First-principles data

We ran r²SCAN+rVV10 on Cu₂At₃ (No. 44) and found that its ε2 at 0.5 eV excluding the intraband (Drude) term is 19, its ε2 at 0.75 eV excluding the intraband (Drude) term is 6.8, its ε2 at 1 eV excluding the intraband (Drude) term is 1.9, its ε2 at 1.25 eV excluding the intraband (Drude) term is 0.92, its ε2 at 1.5 eV excluding the intraband (Drude) term is 0.70 and its ε2 at 2 eV excluding the intraband (Drude) term is 0.91. When TiNi₉Si₂ (No. 123) is calculated with DFT (r2SCAN), the ε2 at 0.5 eV excluding the intraband (Drude) term is 32, the ε2 at 0.75 eV excluding the intraband (Drude) term is 49, the ε2 at 1 eV excluding the intraband (Drude) term is 56, the ε2 at 1.25 eV excluding the intraband (Drude) term is 55, the ε2 at 1.5 eV excluding the intraband (Drude) term is 56 and the ε2 at 2 eV excluding the intraband (Drude) term is 29. We ran DFT (r2SCAN) on Sc₆Cu₅ (No. 71) and found that its ε2 at 3 eV excluding the intraband (Drude) term is 8.6 and its ε2 at 5 eV excluding the intraband (Drude) term is 6.4. We ran DFT (r2SCAN) on Li₄TaO₅ (No. 87) and found that its ε2 at 0.5 eV excluding the intraband (Drude) term is 14, its ε2 at 0.75 eV excluding the intraband (Drude) term is 11, its ε2 at 1 eV excluding the intraband (Drude) term is 7.9, its ε2 at 1.25 eV excluding the intraband (Drude) term is 4.5, its ε2 at 1.5 eV excluding the intraband (Drude) term is 2.3 and its ε2 at 2 eV excluding the intraband (Drude) term is 0.64. We ran DFT (r2SCAN) on Ti2Mn2CoIrGe2 (P-4m2) and found that its ε2 at 3 eV excluding the intraband (Drude) term is 33 and its ε2 at 5 eV excluding the intraband (Drude) term is 12. When Sc₄Ir₂ZnGa (No. 166) is calculated with DFT (r2SCAN), the ε2 at 3 eV excluding the intraband (Drude) term is 12 and the ε2 at 5 eV excluding the intraband (Drude) term is 14. We ran DFT (r2SCAN) on Li₂CdSn (No. 225) and found that its ε2 at 0.5 eV excluding the intraband (Drude) term is 39, its ε2 at 0.75 eV excluding the intraband (Drude) term is 11, its ε2 at 1 eV excluding the intraband (Drude) term is 4.9, its ε2 at 1.25 eV excluding the intraband (Drude) term is 16, its ε2 at 1.5 eV excluding the intraband (Drude) term is 15 and its ε2 at 2 eV excluding the intraband (Drude) term is 48. When K4CePa3O12 (Im-3m) is calculated with DFT (r2SCAN), the ε2 at 3 eV excluding the intraband (Drude) term is 0.94 and the ε2 at 5 eV excluding the intraband (Drude) term is 3.4. When Sr₃Pt₂P₄ (No. 12) is calculated with DFT (r2SCAN), the ε2 at 0.5 eV excluding the intraband (Drude) term is 13, the ε2 at 0.75 eV excluding the intraband (Drude) term is 6.7, the ε2 at 1 eV excluding the intraband (Drude) term is 7.7, the ε2 at 1.25 eV excluding the intraband (Drude) term is 7.8, the ε2 at 1.5 eV excluding the intraband (Drude) term is 9.3 and the ε2 at 2 eV excluding the intraband (Drude) term is 9.3. When Ag4Au7Al (P-3m1) is calculated with DFT (r2SCAN), the ε2 at 3 eV excluding the intraband (Drude) term is 5.8 and the ε2 at 5 eV excluding the intraband (Drude) term is 4.5. When Sc₂Ag₄Zn₅ (No. 69) is calculated with DFT (r2SCAN), the ε2 at 0.5 eV excluding the intraband (Drude) term is 87, the ε2 at 0.75 eV excluding the intraband (Drude) term is 53, the ε2 at 1 eV excluding the intraband (Drude) term is 40, the ε2 at 1.25 eV excluding the intraband (Drude) term is 28, the ε2 at 1.5 eV excluding the intraband (Drude) term is 22 and the ε2 at 2 eV excluding the intraband (Drude) term is 14. When ordered W₀.₅Mo₀.₅ (No. 65) is calculated with DFT (r2SCAN), the ε2 at 3 eV excluding the intraband (Drude) term is 23 and the ε2 at 5 eV excluding the intraband (Drude) term is 26.